an isolated system of one neutral tellurium atom and one neutral lanthanum atom (lowest electronic state found, positive if the La end is positive) was studied in scalar-relativistic r2SCAN, where its dipole moment at a separation of 2.4 Å equals 5.12 D.
gaseous Hf(N(CH3)2)F3 was studied in ωB97X-D3(BJ), where its dipole moment μ equals 2.83 D.
gaseous W(CO)5(NCMe) (name: (acetonitrile)pentacarbonyltungsten) was studied in ωB97M-V without VV10//ωB97X-D3(BJ), where its μ equals 8.65 D.
Within scalar-relativistic r2SCAN, an isolated system of one neutral strontium atom and one neutral lanthanum atom (lowest electronic state found, positive if the La end is positive) is found to have a dipole moment at a separation of 0.8 Å of -0.15 D, a dipole moment at a separation of 0.9 Å of 1.92 D, a dipole moment at a separation of 1 Å of 2.74 D, a dipole moment at a separation of 1.1 Å of 3.22 D, a dipole moment at a separation of 1.2 Å of 2.16 D and a dipole moment at a separation of 1.3 Å of 0.62 D.
Within ωB97M-V without VV10//ωB97X-D3(BJ), gaseous GaBr3(C2H4) (name: tribromo(ethylene)gallium) is found to have a μ of 3.78 D.
gaseous GaCl3(OH2) (name: aquatrichlorogallium) was studied in ωB97M-V without VV10//ωB97X-D3(BJ), where its μ equals 4.46 D.
gaseous HfOI2 (name: diiodooxohafnium) was studied in ωB97M-V without VV10//ωB97X-D3(BJ), where its μ equals 2.04 D.
gaseous dmamp (name: 1-dimethylamino-2-methyl-2-propoxyl radical) was studied in ωB97M-V without VV10//ωB97X-D3(BJ), where its μ equals 2.26 D.
Within ωB97M-V without VV10//ωB97X-D3(BJ), gaseous SiFClI2 (name: chlorofluorodiiodosilane) is found to have a μ of 0.91 D.
gaseous NHMe (name: methylaminyl radical) was studied in ωB97M-V without VV10//ωB97X-D3(BJ), where its μ equals 1.99 D.
gaseous GeCl3(O2CH) was studied in PBE0-D3(BJ), where its electric dipole moment equals 1.42 D, its HOMO energy, E_HOMO equals -8.95 eV, its calculated ΔE_HOMO-LUMO equals 6.76 eV, its ZPE correction to the electronic energy equals 74.5 kJ/mol, its molar entropy under standard conditions of pressure, 298 K equals 404 J/(mol K) and its ω of the strongest IR band (harmonic) equals 1190 cm^-1.
Within ωB97M-V without VV10//ωB97X-D3(BJ), gaseous SiF2(OSiMe3) (name: difluoro(trimethylsiloxo)silicon) is found to have a μ of 2.61 D.
Within ωB97M-V without VV10//ωB97X-D3(BJ), gaseous FeI2(CO) (name: carbonyldiiodoiron) is found to have a μ of 2.92 D.
Within PBE0-D3(BJ), gaseous As(vinyl)3 is found to have an electric dipole moment of 0.83 D, a HOMO energy, E_HOMO of -6.75 eV, a calculated ΔE_HOMO-LUMO of 6.10 eV, a ZPE correction to the electronic energy of 333.9 kJ/mol, a molar entropy under standard conditions of pressure, 298 K of 405 J/(mol K) and an ω of the strongest IR band (harmonic) of 619 cm^-1.
gaseous SiF3(OCH2CF3) was studied in PBE0-D3(BJ), where its electric dipole moment equals 2.16 D, its HOMO energy, E_HOMO equals -10.04 eV, its calculated ΔE_HOMO-LUMO equals 9.62 eV, its ZPE correction to the electronic energy equals 153.2 kJ/mol, its molar entropy under standard conditions of pressure, 298 K equals 421 J/(mol K) and its ω of the strongest IR band (harmonic) equals 1201 cm^-1.
gaseous GeMe3(OEt) was studied in PBE0-D3(BJ), where its electric dipole moment equals 1.49 D, its HOMO energy, E_HOMO equals -7.17 eV, its calculated ΔE_HOMO-LUMO equals 6.88 eV, its ZPE correction to the electronic energy equals 472.5 kJ/mol, its molar entropy under standard conditions of pressure, 298 K equals 449 J/(mol K) and its ω of the strongest IR band (harmonic) equals 837 cm^-1.
an isolated pair of neutral Al and Br atoms (lowest electronic state found, positive if the Br end is positive) was studied in scalar-relativistic r2SCAN, where its dipole moment at a separation of 0.5 Å equals 2.72 D, its dipole moment at a separation of 0.6 Å equals 2.17 D, its dipole moment at a separation of 0.7 Å equals 2.67 D, its dipole moment at a separation of 0.8 Å equals 2.98 D, its dipole moment at a separation of 0.9 Å equals 3.03 D and its dipole moment at a separation of 1 Å equals 2.96 D.
Within scalar-relativistic r2SCAN, an isolated system of one neutral helium atom and one neutral indium atom (lowest electronic state found, positive if the In end is positive) is found to have a dipole moment at a separation of 0.3 Å of 0.27 D, a dipole moment at a separation of 0.35 Å of 0.28 D, a dipole moment at a separation of 0.4 Å of 0.25 D, a dipole moment at a separation of 0.45 Å of 0.19 D, a dipole moment at a separation of 0.5 Å of 0.10 D and a dipole moment at a separation of 0.6 Å of -0.22 D.
Within ωB97M-V without VV10//ωB97X-D3(BJ), gaseous Ga(OEt)2 (name: diethoxogallium) is found to have a μ of 2.23 D.
gaseous SnMeF (name: fluoro(methyl)tin) was studied in ωB97M-V without VV10//ωB97X-D3(BJ), where its μ equals 2.82 D.
Within ωB97M-V without VV10//ωB97X-D3(BJ), gaseous Hf(NEtMe)3 (name: tris(ethylmethylamido)hafnium) is found to have a μ of 0.67 D.
Within ωB97M-V without VV10//ωB97X-D3(BJ), gaseous CH2FI (name: fluoroiodomethane) is found to have a μ of 1.59 D.
gaseous Y(OH)3 was studied in PBE0-D3(BJ), where its electric dipole moment equals 0.03 D, its HOMO energy, E_HOMO equals -8.00 eV, its calculated ΔE_HOMO-LUMO equals 6.66 eV, its ZPE correction to the electronic energy equals 97.1 kJ/mol, its molar entropy under standard conditions of pressure, 298 K equals 342 J/(mol K) and its ω of the strongest IR band (harmonic) equals 611 cm^-1.
gaseous RuH(CH3)(CO)4 was studied in ωB97X-D3(BJ), where its dipole moment μ equals 0.93 D.
Within ωB97M-V without VV10//ωB97X-D3(BJ), gaseous As(NH2)2 (name: diamidoarsenic) is found to have a μ of 0.10 D.
gaseous CHClBr (name: bromochloromethyl radical) was studied in ωB97M-V without VV10//ωB97X-D3(BJ), where its μ equals 0.80 D.
gaseous Zr(CH2SiMe3)Cl3 (name: trichloro(trimethylsilylmethyl)zirconium) was studied in ωB97M-V without VV10//ωB97X-D3(BJ), where its μ equals 2.19 D.
an isolated system of one neutral chromium atom and one neutral hafnium atom (lowest electronic state found, positive if the Hf end is positive) was studied in scalar-relativistic r2SCAN, where its dipole moment at a separation of 1.3 Å equals -0.02 D, its dipole moment at a separation of 1.4 Å equals 0.26 D, its dipole moment at a separation of 1.5 Å equals -0.59 D, its dipole moment at a separation of 1.6 Å equals -0.54 D, its dipole moment at a separation of 1.8 Å equals -0.86 D and its dipole moment at a separation of 2 Å equals 0.83 D.
Within ωB97X-D3(BJ), gaseous triplet Ru(C6H6)(SiH3)2 (remark: a species has a lower, rearranged form; a species is a high-lying triplet, not what would really form) is found to have a dipole moment μ of 6.11 D.
gaseous [InMe2(OiPr)]2 was studied in PBE0-D3(BJ), where its electric dipole moment equals 0.01 D, its HOMO energy, E_HOMO equals -6.76 eV, its calculated ΔE_HOMO-LUMO equals 6.32 eV, its ZPE correction to the electronic energy equals 888.9 kJ/mol, its molar entropy under standard conditions of pressure, 298 K equals 704 J/(mol K) and its ω of the strongest IR band (harmonic) equals 724 cm^-1.
Within PBE0-D3(BJ), gaseous Mo(PhEt)(CO)3 (PhEt: ethylbenzene) is found to have an electric dipole moment of 6.27 D, a HOMO energy, E_HOMO of -6.01 eV, a calculated ΔE_HOMO-LUMO of 4.64 eV, a ZPE correction to the electronic energy of 484.1 kJ/mol, a molar entropy under standard conditions of pressure, 298 K of 511 J/(mol K) and an ω of the strongest IR band (harmonic) of 2023 cm^-1.
Within ωB97M-V without VV10//ωB97X-D3(BJ), gaseous WO2(OiPr)2 (name: diisopropoxodioxotungsten) is found to have a μ of 2.70 D.